Computed values

Crystal, Functional, Remark, Diffusion barrier of the Zr_RuV_Ru pair along [1-100] [eV], Diffusion barrier of the Zr_RuV_Ru pair along [11-2-6] [eV]
Zr diffusion along the (11-21)[1-100] symmetric tilt grain boundary in hcp Ru, r²SCAN, this method missed its lab check, 1.97, 1.99